| compound | system | theory | remark | result |
|---|---|---|---|---|
| an O vacancy near the interface of amorphous Al2O3 on amorphous In3GaZn2O8 | 1.2 Å into the amorphous Al2O3 from interface 1, at a site bonded to 3 Al, Fermi level at the VBM of amorphous In3GaZn2O8, against O2 molecules | DFT (r2SCAN) | one site in one model; not checked against measurements | formation energy (q = +1) 4.70 eV; formation energy (q = 0) 6.83 eV |
| free-standing HfO$_2$ slab (parent phase: polar orthorhombic Pca21, orientation: (001), cation layers: 8) | c-axis polarization, per 26 Å² cell: 1 extra OH⁻ on the positive side, 1 extra H⁺ on the negative side | PBEsol on r2SCAN+rVV10 geometries | not checked against measurements | surface formation energy (mean of both faces, relative to the crystal and free H2O at 0 K) 1.27 J m-2; energy with respect to the bulk monoclinic (P21/c) phase and isolated H$_2$O at 0 K 319.1 meV per cation; relative energy of the parent bulk polymorph, referenced to bulk monoclinic P21/c 60.0 meV per cation |
| interstitial oxygen in low-density amorphous InGaZnO$_4$ (5.53 g/cm³) | at a site where it rests at charge 0 as a peroxide ion, with O bonded to Zn at 1.89 Å, In at 2.10 Å, and O bonded to Ga at 1.88 Å, Zn at 2.13 Å, Fermi level at the conduction band minimum, against ½O2 | hybrid DFT (HSE06) | a learned potential made the glass; not checked against measurements, and a related check on crystals missed; one site in one model | defect formation energy, q = 0 1.10 eV |
| dissociation of adsorbed SiH$_4$ into adsorbed SiH$_3$ and H on Mo(111) | - | harmonic transition-state theory on optB88-vdW//rev-vdW-DF2 | the same calculation in rev-vdW-DF2 missed its lab check on barriers; it probably has a faster way to split; no saddle was found on the path | log10 of the reverse rate constant in s⁻¹ at 300 °C, per site at unit coverages -0.1; log10 of the reaction probability per gas-surface collision at 300 °C 0.0 |
| 4H-CSi | As incorporated on the Si sublattice neighboring a N interstitial defect ($\mathrm{As_{Si}}$–$\mathrm{N_{i}}$), 4H polytype, charge +1, spin 1/2, on the quasi-cubic site of Si, about C1 symmetry, nucleus: C with 4 Si at 1.85 to 1.90 Å, 2.76 Å from the atom with the most spin | r2SCAN on HSE06 geometries | in a test radical the isotropic part was over 25% off the all-electron value | isotropic ¹³C hyperfine coupling constant 17.3 MHz; b(¹³C) (where A∥ = a + 2b) 2.76 MHz |
| N$_2$ adsorbed on low-cristobalite SiO$_2$(101) with a surface Si–CH$_3$ density of 4.9 nm⁻² | adsorbed without dissociation, 0.61/nm² | r2SCAN+rVV10 | not checked against measurements | energy of adsorption, negative when adsorption is favorable -0.10 eV |
| gas-phase ion-pair dissociation e⁻ + SbH$_2$Br → SbHBr⁺ + H⁻ + e⁻ | - | PBE0-D3(BJ)//ωB97X-D3(BJ) | not checked against measurements | thermochemical threshold at 0 K 10.36 eV |
| aqueous complexation reaction [In(H$_2$O)$_6$]³⁺ + C$_8$H$_4$O$_4$²⁻ = [In(C$_8$H$_5$O$_4$)(OH)(H$_2$O)$_4$]⁺ + H$_2$O | ligand, in any protonation state: phthalate | r2SCAN-D4/SMD//B3LYP-D4 with 12 explicit outer waters | the same calculation in ωB97M-V/SMD missed its lab check; the method's mean absolute error on like measurements is 1.9 log units | log10 of the stability constant at 25 °C 7.1 |
| reaction Mn(OAc)$_2$(g) + e⁻ → Mn(OAc)(g) + OAc⁻(g) | - | r2SCAN-D4//ωB97X-D3(BJ) | not checked against measurements | thermochemical threshold at 0 K 1.58 eV |
| the reaction Ru(dmbd)(CO)3* → Ru(CO)3* + dmbd* on Ru(0001) precovered with 0.6 dmbd per nm² | 1.59 nm² cell, dmbd: 2,3-dimethylbutadiene | harmonic transition-state theory on RPBE//rev-vdW-DF2 | DFT didn't follow the whole path; may be too fast, as any rise to the separated fragments isn't counted | log10 of the reactive sticking probability at 300 °C, assuming no blocking by the layer -9.8 |
| a-Si$_3$N$_4$ with 4.3 NH$_2$/nm² and 4.3 NH/nm² | I atom (bonded to Si of the surface; accepting an H bond from N) of reacted HfI4 (split into HfI3 (on N) and I (on Si)), surface coverage 0.86 nm⁻² | PBEsol ΔSCF on r2SCAN+rVV10 geometries | not checked against measurements; one small patch, and a learned potential made the glass; the surface is metastable, as it has a lower form; other products may be lower | I 3d5/2 CLS vs. Hf-bonded I in gas-phase HfI$_4$ -2.69 eV |
| CH2C(OH)CHCO adsorbed on Rh(111) | - | rev-vdW-DF2 | - | nearest surface Rh distance from adsorbate C 2.03 Å; nearest surface Rh distance from adsorbate O 2.10 Å; maximum C-C bond length within the adsorbate 1.46 Å; longest intra-adsorbate C-O bond length 1.40 Å |